Simulation summary

Task: estimate the GGA-PBEsol result for RuPdNi$_2$B$_2$ in Fmm2, no. 42 (-0.8% equibiaxial strain in (010)).
Answer: average volume per atom 9.9 Å3/atom

Q: What does HSE give for Mg2Pt2ZnIn in P-4m2?
A: The calculated E$_{gap}$ is 0.00 eV.

Task: estimate the r²SCAN+rVV10 result for MoZr$_2$Se$_3$Te$_3$ in P3m1, no. 156.
Answer: formation energy -0.85 eV/atom

Task: estimate the GGA-PBEsol result for ScCrFe$_2$C in P4/mmm, no. 123 (remark: doubtful).
Answer: ρ 6.512 g/cm3 and mean distance to the closest neighbouring atom 2.068 Å

Q: What does MACE-MPA-0 (machine-learned potential) give for FeGa6Ge2 in P-62m?
A: The average volume per atom is 17.1 Å3/atom.

Q: What does PET-OMat-S (machine-learned potential) give for PtIn$_4$ in Im$\bar{3}$m, no. 229?
A: The longitudinal wave speed c$_L$ in a polycrystal is 3.070 km s⁻¹, the aggregate shear-wave velocity V$_S$ is 1.240 km s⁻¹ and the Debye temperature derived from elastic moduli is 140.4 K.

Task: estimate the GGA-PBEsol result for In$_3$Ga$_4$Sb$_3$As$_4$ in R3m, no. 160.
Answer: average volume per atom 27.6 Å3/atom

Q: What does BEEF-vdW give for Ba$_6$NiCu in P$\bar{3}$1c, no. 163?
A: The average volume per atom is 50.4 Å3/atom.

Q: What does WC give for AuSb$_3$O$_6$ in P2/m, no. 10 (P = 15 GPa)?
A: The calculated direct gap E$_g$,dir is 0.722 eV.

Q: What does PET-OMat-S (machine-learned potential) give for Al$_2$B$_3$As$_3$Sb$_2$ in Imm2, no. 44?
A: The Debye temperature derived from elastic moduli is 355.7 K.

Task: estimate the r²SCAN result for BaAl$_2$Ti$_2$O$_8$ in P$\bar{3}$, no. 147.
Answer: formation energy -3.35 eV/atom

Task: estimate the HSEsol result for TaFeN$_4$ in P2$_1$2$_1$2, no. 18.
Answer: average volume per atom 8.7 Å3/atom

Task: estimate the HSE result for CaH$_2$ in Fm$\bar{3}$m, no. 225 (+1% equibiaxial strain in (001)).
Answer: ρ 1.722 g/cm3, mean distance to the closest neighbouring atom 2.362 Å, shortest Ca nearest-neighbour distance 2.362 Å, longest Ca–neighbour distance in the first coordination sphere 2.362 Å and lattice strain Δd/d$_0$ of the (001) planes -0.366 %
Experimentally, unstrained CaH2 (distorted PbCl2 type, Pnma) has a density of 1.9 g/cm³.

Task: estimate the GGA-PBEsol result for SrFeCr$_2$O$_8$ in P$\bar{3}$m1, no. 164 (-1% uniaxial deformation along [11$\bar{2}$0]).
Answer: D(E) averaged from about 0.4 eV below to about 0.4 eV above E$_F$ 0.256 states/eV per atom, spin polarization P close to the Fermi level -97.81 %, largest single-site spin moment (m$_{max}$) 3.414 Bohr magnetons, strain energy E$_s$ 0.337 meV/atom and uniaxial stress σ (positive in tension) -0.800 GPa

Q: What does PET-OMat-S (machine-learned potential) give for Ga$_5$NPAs$_3$ in P1, no. 1 (ordered, space group P1, 45% unlike pairs)?
A: The arithmetic mean of the Voigt and Reuss shear moduli is 46.85 GPa, the Hill-averaged Young's modulus is 115.5 GPa, the highest zone-center phonon frequency of the computed cell is 528.0 cm-1, the ΔE relative to the Cm ordered structure (42% unlike pairs) is 2.942 meV/atom, the Voigt-Reuss-Hill Poisson ratio ν$_{VRH}$ is 0.232 and the empirical-model Hv is 7.075 GPa.

Task: estimate the GGA-PBEsol result for PbSn$_4$HgSe$_6$ in P2/m, no. 10.
Answer: average volume per atom 26.1 Å3/atom